- V4AuC2S(11-20) surface in P-6m2, 7.5 Å thick: PBEsol surface energy 2.50 J/m²
- Gd2S3-type scandium(III) oxide(100) surface, 5.6 Å thick: r2SCAN surface energy 0.86 J/m²
- MnRuCoSn(110) surface in F-43m, 4.3 Å thick: MACE-MPA-0 (machine-learned potential) surface energy 1.44 J/m²
- Sc2RuZn4(100) surface in P4/nmm, 6.7 Å thick: PET-OMat-S (machine-learned potential) surface energy 1.26 J/m²
- NbRhNi(100) surface in Amm2, 5.8 Å thick: HSE06 (remark: doubtful: it includes the strain energy of another functional's geometry) surface energy 2.46 J/m²
- TaIrAl in P-62m, (10-10) surface, 6.4 Å film: PBEsol surface energy 2.78 J/m²
- CoNiCu3Al5(110) surface in P4mm, 8.2 Å thick: r2SCAN surface energy 1.48 J/m²
- HfGeS(100) surface in P4/nmm, 7.2 Å thick: PET-OMAD-S (machine-learned potential) surface energy 1.28 J/m²
- BaIr2In5(100) surface in Immm, 4.3 Å thick: HSE06 (remark: doubtful: it includes the strain energy of another functional's geometry) surface energy 0.83 J/m²
- USeTe(110) surface in Pnma, 3.7 Å thick: r2SCAN surface energy 0.40 J/m²
- In3Ga2As2Sb3 in R3m, (11-20) surface, 6.6 Å film: LDA (remark: doubtful: it includes the strain energy of another functional's geometry) surface energy 0.60 J/m²
- NbV4Pt5(110) surface in P4/mmm, 7.6 Å thick: HISS (remark: doubtful: it includes the strain energy of another functional's geometry) surface energy 2.98 J/m²
- K2AgVS4 in Fddd, (010) surface, 16.1 Å film: LDA (remark: doubtful: it includes the strain energy of another functional's geometry) surface energy 0.30 J/m²
- Sc6RhAs2(10-10) surface in P-62m, 6.3 Å thick: HSE06 (remark: doubtful: it includes the strain energy of another functional's geometry) surface energy 0.92 J/m²
- Pd8Au in I4/mmm, (100) surface, 4.1 Å film: WC (remark: doubtful: it includes the strain energy of another functional's geometry) surface energy 2.02 J/m²
- In3P2As(100) surface in C2, 6.3 Å thick: PET-OMAD-S (machine-learned potential) surface energy 0.65 J/m²